formula; system; theory; remark; result
amorphous SiO2 (1.4 free OH per nm²); ligand transfer O* + POCl3 → O-POCl2* + Cl*, which hands Cl to a top Si atom (originally bonded to 4 O), cell area 1.45 nm²; transition-state theory on HSE06-D3(BJ)//r2SCAN+rVV10; "not checked against measurements; a lower path may exist; one patch of a glass that a learned potential made; the site is in a strained three-membered ring; the surface is metastable, as it has a lower form"; "common logarithm of the reaction frequency per free site in s⁻¹ at 150 °C, gas supplied at 1 Torr -17.4; common logarithm of the reaction frequency per free site in s⁻¹ at 250 °C, gas supplied at 1 Torr -14.1; common logarithm of the reaction frequency per free site in s⁻¹ at 350 °C, gas supplied at 1 Torr -11.8; log10 k (k in s⁻¹) at 150 °C, starting from the adsorbed state -16.2; log10 k (k in s⁻¹) at 250 °C, starting from the adsorbed state -10.8; log10 k (k in s⁻¹) at 350 °C, starting from the adsorbed state -7.1"
Cl-covered Ge(001)-2×1; "reaction GeH4(g) + Cl* → GeH3* + HCl(g) (exchange with a surface group; the two bonds swap partners) at a surface Ge atom, 2.56 nm² cell"; transition-state theory on RPBE//r2SCAN+rVV10; not checked against measurements; "log10 of the number of barrier crossings per second per free site from the gas at 1 Torr, 300 °C -15.4; log10 of the number of barrier crossings per second per free site from the gas at 1 Torr, 400 °C -12.6; log10 of the number of barrier crossings per second per free site from the gas at 1 Torr, 500 °C -10.5"
otherwise H-passivated Si(001)-2×1 surface with rebonded SB steps; reaction SiH2Cl2(g) → SiH2Cl* + Cl* (dissociative adsorption) at two neighbouring rebonded atoms at a step's foot (bare Si and bare Si), surface supercell of 4.73 nm²; transition-state theory on HSE06-D3(BJ)//r2SCAN+rVV10; "r2SCAN+rVV10 missed its lab check on barriers; a lower path may exist"; "log10 of the number of barrier crossings per second per free site from the gas at 1 Torr, 400 °C 4.1; log10 of the number of barrier crossings per second per free site from the gas at 1 Torr, 600 °C 3.5; log10 of the number of barrier crossings per second per free site from the gas at 1 Torr, 800 °C 3.2; log10 of the number of barrier crossings per second per free site from the gas at 1 Torr, 1000 °C 3.1; log10 k (s⁻¹) for barrier crossing from the adsorbed state, 400 °C 11.1; log10 k (s⁻¹) for barrier crossing from the adsorbed state, 600 °C 11.3"